DFT results

Crystal; System; Theory; Remark; Isotropic HFCC (73Ge) of the atom with the largest spin population, charge state +1 [MHz]
an O vacancy with added H and OH near the interface of GeO2 on Ge(001); 0.4 Å into the amorphous GeO2 from interface 1; HSE06; "one site in one model; this method missed its lab check"; -144.4